transition-state theory on rev-vdW-DF2//r²SCAN+rVV10 (no better than guessing on published processes) run on bare Cu(111) versus methylated amorphous SiO2 (a model of SiOCH), with 2.8 Si-CH3 and 1.4 OH per nm², initial uptake of RuO4 after the inhibitor CF3COOH (100 Pa; a full layer wherever it stays), precursor at 10 Pa (remark: this method missed its lab check on sticking probabilities; first steps on ideal surfaces, not a film's selectivity; one patch of a glass that a learned potential made; the slab may have a lower form; this approach missed its lab check on selectivity; uptake on Cu(111) may be too low; uptake on SiOCH may be too low) finished: log10 of the ratio of the uptake rate on Cu(111) to that on SiOCH at 350 °C = 10.6